DFT results

Crystal, Case, Functional, Remark, Result
glassy Y2O3, "reaction Y-O + HF → Y-F + H-O of one molecule with one Y-O bond, one representative scissile bond (2.21 Å), attacked Y centre bound to 6 O, leaving-group O bound to 4 Y at 94°, 106° and 132° to the scissile bond", r2SCAN+rVV10, this method missed its lab check on reaction energies; a learned potential made the glass; other bonds change too; the search is unsure in glasses with a metal; the molecule falls apart with no barrier; the attacked bond doesn't fully break, "ΔE_rxn (vs. free molecule + empty glass, negative = favourable) -1.20 eV"
bare MgO(100), "F atom (bonded to 5 Mg of the surface) of reacted CF2 (split into CO (with O from the slab, on Mg) and 2 × F (on Mg)), coverage 0.71 per nm²", r2SCAN on r2SCAN+rVV10 geometries, other products may be lower, "ground-state Bader charge of F -0.92 e; Bader charge on core-ionised F, counting the hole's positive charge -0.10 e; adsorbate's uptake of Bader electrons in response to core ionisation (overstates the charge transfer) 0.21"
elementary step SiClI* + * → SiI* + Cl* on NiSi2(111) with Si termination, -, harmonic transition-state theory on rev-vdW-DF2, this method missed its lab check on barriers, "lg(k_fwd/s⁻¹) at 200 °C 10.4; lg(k_fwd/s⁻¹) at 300 °C 10.8; lg(k_fwd/s⁻¹) at 400 °C 11.0; log10 of the reverse rate constant in s⁻¹ at 300 °C, per site at unit coverages 7.4"
V_O near the a-Al2O3/bixbyite-In2O3(001) interface, "5.2 Å into the amorphous Al2O3 from interface 1, total charge 0, reaction: the O vacancy + H2 → 2 H on its cations", r2SCAN, one path at one site in one model; not checked against measurements, "formation energy of the initial state from the neutral site and gas-phase H2 0.66 eV; ΔETS vs. neutral site + H2(g) 1.46 eV; final-state energy, EFS, with the bare neutral site and H2 in the gas phase as the energy zero -0.86 eV"